{"formula": "gaseous SbH(NiPr2)", "case": "name: (diisopropylamido)hydridoantimony", "xc": "ωB97M-V//ωB97X-D3(BJ)", "remark": "not checked against measurements", "adiabatic electron affinity [eV]": 1.13}
{"formula": "Al–P bond oxidation in AlCl2(H2O)-PH2 (AlP cluster model) by aqueous Br2", "case": "explicit solvation by 3 extra waters, 1 molar etchant, oxidation in more than one elementary step", "xc": "ωB97M-V/SMD//B3LYP-D4", "remark": "this method missed its lab check; no saddle was found, so a constrained structure stands in for it; includes the metal's uptake of water; the metal may hold too few waters", "electronic energy of the first transition state relative to the separated reactants (P-Br forms and Br-Br breaks) [kJ/mol]": -58.3}
{"formula": "bare Cu(111)", "case": "C atom (in CO; bonded to O, and to 3 Cu of the surface; one of 2 alike) of the adsorbed product of the step W(CO)5* → W(CO)4* + CO* (earlier: W(CO)6 dissociates at its bond to CO), coverage 1.14 per nm²", "xc": "r²SCAN+rVV10", "remark": "the product may have lower forms", "bond length C-O [Å]": 1.16, "shortest bond length C-Cu (to the surface) [Å]": 2.03, "longest bond length C-Cu (to the surface) [Å]": 2.04, "height above the adsorbate-free surface's top heavy atom [Å]": 1.5}
{"formula": "a-InZnO (In:Zn = 1:1)", "case": "O atom (bonded to 2 In and 1 Zn; to 3 In and 1 Zn without the defect; 1.64 Å from the defect) at interstitial H (charge -1; as a hydroxyl; nearest metals In at 2.6 Å, Zn at 2.6 Å, In at 2.6 Å, In at 2.9 Å and Zn at 2.9 Å)", "xc": "LAK on r²SCAN geometries", "remark": "such values missed their lab check; a learned potential made the glass; metals trap two of the electrons, and in HSE06 such forms are almost never as stable as charge +1; includes a lasting rearrangement of the glass", "quadrupole coupling C_Q of ¹⁷O [MHz]": 2.06}